DFT results

chlorine on Al sites in the IrAl(110) / Ta-terminated WC-type TaN(0001) coincidence interface, one solute atom per 1.14 nm², matched at 9:16 surface cells, rotated by 5.9°, TaN strained by -0.4% and -4.2%
functional: GGA-PBEsol
remark: the same calculation in r2SCAN missed its lab check; an idealized interface, with no sites tried inside the TaN; the conductor would break within itself first
Rice-Wang change in the work of separation per solute atom (negative if embrittling) (solute on the TaN fracture surface): -2.90 eV

otherwise clean Si(001)-2×1 with one C atom at the nearest like top-layer site not bonded to the site, reaction H* + H* → H2(g) (recombinative desorption) at neighbouring atoms of two dimers in one row (Si-H and Si-H), 2.36 nm² cell
functional: r2SCAN+rVV10
remark: a bare dimer is flat rather than buckled in some state
zero-point correction to the activation barrier: -0.10 eV

A7 P [R-3m]
functional: r2SCAN + Boltzmann transport with electron-phonon scattering
remark: without dispersion, so weakly bound layers or chains may lie too far apart
phonon-limited resistivity at 295 K (along a): 38.9 μΩ cm
phonon-limited resistivity at 295 K (along c): 42.8 μΩ cm
phonon-limited resistivity at 295 K (from the conductivity's mean over directions): 40.2 μΩ cm
electron mean free path at 295 K, as ρλ over the phonon-limited resistivity: 9.80 nm

polar Pca2₁ orthorhombic Hf0.5Zr0.5O2, (111) film at -3% biaxial strain, one quasi-random Hf16Zr16O64 cell
functional: r2SCAN+rVV10
mean Bader charge of Hf: 2.72 e
mean Bader charge of Zr: 2.69 e
mean Bader charge of O: -1.35 e

clean CoSi2(111) surface with Si–Co–Si trilayer termination, C atom (bonded to O and Co, and to Co of the surface) of intact adsorbed CoCp(CO)2, coverage 0.91 per nm²
functional: RPBE ΔSCF on r2SCAN+rVV10 geometries
remark: its lab check passed, but had no case like this; partly dissociated, with a bond stretched by over 18%
core-level C 1s binding energy (from the Fermi level, calibrated to one measured line): 285.66 eV

Ta(NH)F2*-to-Ta(HF)NF* step on an ε-TaN(10-11) slab terminated by N atoms
functional: r2SCAN+rVV10//rev-vdW-DF2
remark: this method puts whole depositions too far uphill
reaction energy (each species adsorbed separately): 1.90 eV

isolated neutral Ca–Au diatomic system, lowest electronic state found, the interaction energy over the bare nuclei's repulsion
functional: scalar-relativistic r2SCAN
remark: not checked against measurements
screening function (2.2 Å apart): -0.000208

gas-phase dissociative electron attachment e⁻ + RhCp(NMe3) → Rh(NMe3) + Cp⁻
functional: PBE0-D3(BJ)//ωB97X-D3(BJ)
remark: not checked against measurements
thermochemical threshold energy at 0 K: 1.72 eV

gaseous InMe3(CO), name: carbonyltrimethylindium
functional: PBE0-D3(BJ)//ωB97X-D3(BJ)
remark: not checked against measurements
vertical ionization energy: 8.64 eV
adiabatic ionization energy: 7.73 eV
adiabatic electron affinity: 0.58 eV
anion vertical detachment energy: 1.44 eV

zirconium nitride ZrN [Fm-3m], migration of the Al interstitial
functional: RPBE on r2SCAN geometries
remark: not checked against measurements
migration barrier (in all three dimensions): 1.96 eV
solution energy at the highest saddle (against bulk Al): 9.89 eV

NbSi2(10-12) slab with one B atom substituted at the Nb site 0.7 Å below its Si-terminated surface, B relaxes off the site
functional: rev-vdW-DF2
remark: this method missed its lab check on pure metals; metastable, as the impurity lies over 1 eV lower away from the site; reference state: metastable, as the impurity lies lower away from the site
segregation energy (from the like site 4.1 Å deep, negative if this site is favored): -1.56 eV

As-for-Si substitution at the (101) twin interface in MnP-type NiSi, substituting on the most open Si site, one solute atom per 1.01 nm²
functional: r²SCAN
remark: not checked against measurements
segregation energy from a substitutional site in bulk NiSi (negative if bound): -0.25 eV